At the r2SCAN+rVV10 with HSE06 band edges level, I4/mmm Ba4As2O(001) on R-3m Ge4As2Te7(0001) shows a valence band discontinuity ΔEv (positive if higher in the film) of 0.659 eV and a conduction band discontinuity ΔEc (positive if higher in the film) of 1.63 eV.
According to r2SCAN+rVV10 with HSE06 band edges, the MgTe(11-20)/GaP(100) heterojunction has a valence band discontinuity ΔEv (positive if higher in the film) of -0.575 eV and a conduction band discontinuity ΔEc (positive if higher in the film) of 0.325 eV.
According to r2SCAN+rVV10, the AlB2(0001)/Os(0001) interface, coincidence cell 2 has a W_sep of 4.85 J m⁻², a shortest nearest-neighbour distance across the interface of 2.46 Å and an interfacial contact potential of -1.09 eV.
At the HSE06 + SOC level, In0.125Al0.875Sb/AlAs0.5Sb0.5 grown on GaSb(001) shows a conduction band discontinuity ΔEc (positive if higher in the second layer) of -0.324 eV, a valence band discontinuity ΔEv (positive if higher in the first layer) of 0.292 eV, a calculated Eg(first layer) of 1.35 eV and a calculated Eg(second layer) of 1.32 eV.
At the r2SCAN+rVV10 with HSE06 band edges level, the CaMoO4(001)/ZnP2(001) heterojunction shows a valence band discontinuity ΔEv (positive if higher in the film) of -3.68 eV and a conduction band discontinuity ΔEc (positive if higher in the film) of -0.982 eV.
At the r2SCAN+rVV10 with HSE06 band edges level, 1L-Mo0.25W0.75Se2/1L-PtSe2 shows a conduction band discontinuity ΔEc (positive if higher in the top layer) of 0.472 eV.
According to r2SCAN+rVV10 with HSE06 band edges, Cu(111)/LaGaO3(010) has an n-type barrier height of 2.76 eV.
According to r2SCAN+rVV10 with HSE06 band edges, Au(001)/LiF(001) has an n-type barrier height of 7.01 eV.
At the HSE06 + SOC level, GaN/In0.3125Al0.1875Ga0.5N grown on In0.25Ga0.75N(0001) shows a conduction band discontinuity ΔEc (positive if higher in the second layer) of -0.457 eV, a calculated Eg(first layer) of 2.83 eV and a calculated Eg(second layer) of 2.34 eV.
At the r2SCAN level, monoclinic double perovskite Sr2CaMoO6 shows a G of 63 GPa and a Young's modulus E of 162 GPa.
According to r2SCAN+rVV10, Ca3PI3 (I4_132) has a magnetic moment per atom of 0.00 Bohr magnetons per atom.
At the r2SCAN+rVV10 level, the ZrS3(001)/WO3(001) interface shows a W_sep of 0.156 J m⁻², a shortest nearest-neighbour distance across the interface of 3.05 Å and a dipole-induced potential shift at the interface of -0.256 eV.
At the r2SCAN+rVV10 level, the Co2AlSi2(0001)/Cu(111) interface, coincidence cell 2 shows a W_sep of 3.01 J m⁻², a shortest nearest-neighbour distance across the interface of 2.17 Å and an interfacial contact potential of 0.0708 eV.
At the r2SCAN level, L12 TiAl3 shows a formation enthalpy of -0.41 eV per atom. Measurements on TiAl3 (I4/mmm) find a formation enthalpy of -145.2 kJ/mol (from fcc Al and alpha-Ti).
At the r2SCAN+rVV10 level, the ScAl3(111)/Bi2GeTe4(0001) interface (remark: this method failed a lab check: work of separation) shows a W_sep of 0.642 J m⁻².
According to HSE06, TlIn2GaTe4 (I222) has a valence band complexity factor Nv*K* from HSE06 of 1.6, a HSE06 hole effective mass along the lightest direction of 0.31 mₑ, a mh* in the heaviest direction (HSE06) of 2.32 mₑ, a HSE06 minimum direct VB1–VB2 splitting near the VBM of 0.77 eV, an assured hole complexity factor calculated with the HSE06 hybrid functional of 1.6 and an assured HSE06 hole DOS effective mass of 0.59 mₑ.